clean W(110), reaction Hf(NMe2)4 → C8H23HfN4* + H* (by C-H scission; Hf(NMe2)4 = tetrakis(dimethylamido)hafnium) at a full inhibitor layer of methanesulfonic acid (bound by MeSO3H → CH3SO3* + ½ H2; 6.1 per nm²), 1.48 nm² cell, gas at 10 Pa; transition-state theory on rev-vdW-DF2//r2SCAN+rVV10 (remark: not checked against measurements; a product has no bond to the surface, and might desorb; an inhibitor lifts off the surface, over an unknown barrier; an unconfirmed saddle; includes a rearrangement of the surface; the inhibitors move aside, over an unknown barrier; with estimated vibrations); log10 of the reverse rate constant in s⁻¹ (250 °C) 3.1